Calculated properties

crystal, space group, system, theory, computed E_g [eV]
Ba4PbO5, I4, +2% biaxial strain in the (001) plane, DFT-LDA, 2.3
FeInSc, "I4mm, no. 107", -, PBEsol+DMFT, 0.0